Computed values

Calculations on a defect pair of fluorine substituting for oxygen and silicon substituting for hafnium (F_O–Si_Hf) in baddeleyite-type HfO2 (charge +1, on the O site with 3 Hf at 2.04 to 2.14 Å) with r2SCAN (remark: such values missed their lab check) yield an O 1s XPS binding energy shift from the pristine host (initial-state approximation, one atom 4.2 Å away from the defect center) of 0.40 eV. With HSE06 ΔSCF, we obtain for an O atom (bonded to 2 Si at 1.61 to 1.63 Å with an angle of 126°; 3.3 Å from the defect's centre; 5.4 Å into the amorphous Si4O5N2 from the interface) at a Si dangling bond (backed by two N and one O) with added F (charge 0; 2.4 Å into the amorphous Si4O5N2 from the interface) in a stack of Si4O5N2 on (001)-oriented Si (remark: atoms' shifts narrowly missed their lab check; one small model of the interface) an EB(O 1s, with defect) − EB(O 1s, same atom without defect) of -0.11 eV. Calculations on SiF4 on an amorphous SiO2 film surface with [OH] = 4.1 nm⁻² (coverage 0.69 per nm², intact) with r2SCAN+rVV10 (remark: this method missed its lab check; one small patch, and a learned potential made the glass; the surface is metastable, as it has a lower form) yield an adsorption energy (negative if bound) of -0.53 eV. With scalar-relativistic MP2, we obtain for an isolated pair of neutral Te and La atoms (lowest electronic state found, relative to the separate atoms) (remark: not checked against measurements) an energy relative to the separated atoms at R = 0.9 Å of 509.0 eV, an energy relative to the separated atoms at R = 1 Å of 332.7 eV, an energy relative to the separated atoms at R = 1.1 Å of 225.0 eV, an energy relative to the separated atoms at R = 1.2 Å of 156.3 eV, an energy relative to the separated atoms at R = 1.3 Å of 109.7 eV and an energy relative to the separated atoms at R = 1.4 Å of 76.99 eV. With r2SCAN+rVV10, we obtain for the reaction Si-CH3 + HCl → Si-Cl + CH4 of one molecule with one Si-CH3 bond in porous organosilicate glass (SiCOH) with two methyl groups to three Si (modelled as Si27C18O45H54) (at one 1.84 Å bond picked for a low transition state, with the attacked Si bonded to O at 1.61, O at 1.63, O at 1.63 and C at 1.84 Å, and the leaving C to 3 H and 1 Si at angles of 111°, 111° and 112° to the bond, with the molecule beside it, before it reacts) (remark: the glass is a bond-switching model) an attacked-Si Bader charge of 3.16 e, a net Bader charge on the departing C of -0.74 e, a partial charge (Bader) on the molecule's Cl of -0.40 e and a QTAIM charge of the transferred H atom of 0.37 e. Calculations on InAs (space group F-43m) doped with 6.6×10²⁰ cm⁻³ Ge occupying 3.7% of the As sublattice (periodic array of neutral dopants, at the undoped r2SCAN+rVV10 lattice, no spin-orbit coupling) with r2SCAN (remark: not checked against measurements) yield an εv − εF of 0.200 eV and a Fermi level position below the conduction band minimum of 0.273 eV. With ωB97M-V without VV10//ωB97X-D3(BJ), we obtain for gaseous SbH2(SMe) (name: dihydrido(methanethiolato)antimony) a μ of 1.31 D. With r2SCAN+rVV10, we obtain for hexafluoroacetylacetone (enol) adsorbed on bare monoclinic ZrO2(-111) (coverage 0.75 per nm², intact) (remark: not checked against measurements; at best metastable, as a reacted form is lower in r2SCAN+rVV10) an adsorption energy (negative if bound) of -2.46 eV. Calculations on the VOCl2(OH)2²⁻ ion in water solution (trigonal bipyramidal, doublet) with B3LYP-D4/C-PCM with no outer waters yield a harmonic frequency of the highest-energy normal mode of 3768 cm^-1. With HSE06 at r2SCAN's lattice, we obtain for a defect pair of silicon substituting for indium and a vacant indium site (Si_In–Va_In) in zinc-blende InP (F-43m) (charge -2, Cs symmetry, local vibrational mode: the 3rd highest of 6 found about its light atoms) (remark: further local modes may be missing) a harmonic frequency calculated in the 64-atom host supercell with one k-point of 397 cm^-1. With LAK on r2SCAN geometries, we obtain for an O atom (neighbours Zn at 1.90 Å (which has 3 O), In at 2.05 Å (5 O), In at 2.23 Å (6 O); 2.97 Å from the defect) at an O vacancy (charge +1; the missing O was bonded to 1 Ga and 3 Zn; nearest metals Zn at 1.8 Å, Zn at 1.9 Å, Zn at 2.6 Å, Ga at 3.0 Å and In at 3.4 Å) in amorphous InGaZnO4 (remark: not checked against measurements; a learned potential made the glass; this form is never the stable one in HSE06) a Fermi contact coupling A_iso of ¹⁷O of -50.3 MHz, a ¹⁷O hyperfine coupling Axx (smallest-magnitude principal value) of -35.1 MHz, an intermediate-magnitude ¹⁷O A-tensor principal component of -35.8 MHz and a ¹⁷O hyperfine principal value (largest in magnitude) of -80.2 MHz. With PBE0-D3(BJ) on r2SCAN+rVV10 geometries, we obtain for the reaction Si-OH + H2O → Si-OH + H2O of one molecule with one Si-OH bond in amorphous SiO2 with one OH group per six Si atoms (Si36O75H6 model) (at one 1.62 Å bond picked as typical, with the attacked Si bonded to 4 O, and the leaving O to 1 H and 1 Si at an angle of 118° to the bond) (remark: not checked against measurements; the glass is a bond-switching model) a ΔE(free molecule + empty glass → pre-reaction complex) of -0.46 eV.